Compound, Space group, Case, Theory, Remark, Formation energy E_f [eV]
Cr2GaSe4, Fd-3m, "neutral Se interstitial, 28-atom cell, from the pure elements", r2SCAN meta-GGA, doubtful: it includes the strain energy of another functional's geometry, 2.84
AlIn7P7As, #6, "point defect V_P^0 (site 6 of 7), 32-atom simulation cell, with respect to the elemental phases", MACE-MPA-0 (machine-learned potential), -, 1.98
Zn2CuPd, #123, "point defect Cu_Zn^0, 32-atom simulation cell, with respect to the elemental phases", r2SCAN meta-GGA, -, 0.30
Zn4Cd3O7, #160, "point defect V_Zn^0 (site 3 of 4), 42-atom simulation cell, with respect to the elemental phases", DFT (PBEsol), -, 5.21
SrLaPt2P2, P63/mmc, "neutral O interstitial, 36-atom cell, from the pure elements", MACE-MPA-0 (machine-learned potential), -, -2.52
Cu7Au, #225, "point defect Au_Cu^0 (next to 12 Cu), Cu-rich limit, 32-atom supercell", HSE06 hybrid DFT, doubtful: it includes the strain energy of another functional's geometry, -0.14
LaKSiSe4, #4, "point defect V_K^0, 28-atom simulation cell, with respect to the elemental phases", DFT-LDA, doubtful: it includes the strain energy of another functional's geometry, 3.72
IrWNbO9, #143, "point defect V_O^0 (next to 1 Nb and 1 W), 36-atom simulation cell, with respect to the elemental phases", r2SCAN meta-GGA, -, 0.31